Computed values

Al5P2As3 (space group I-4m2), at 4 GPa / PBEsol / median ħω of optical transitions: 4.592 eV
HfSnPtS₆ (space group P3̄1c) / SCAN+rVV10 / theoretical bandgap: 1.65 eV
Ta₂SiSeTe (space group P3m1), -1% [11̄00] uniaxial strain / OFR2 / theoretical bandgap: 0.00 eV
ZnCN2 (space group P63/mmc) / r2SCAN / Hill-averaged shear modulus GH: 30.37 GPa / aggregate Young's modulus Y (VRH): 84.28 GPa / C11: 159.9 GPa / C12: 73.34 GPa / C13: 83.77 GPa